DFT results

formula  symmetry  system  theory  result
TaPd4  I4/m  -  PBEsol  B_0 226 GPa
FePdS  P21/m  gap: HSE06, wavelength: 193, period: 100, width: 30, height: 150  r2SCAN, with independent particles  refractive index n of the film at 193 nm 1.96; film extinction coefficient at 193 nm 1.37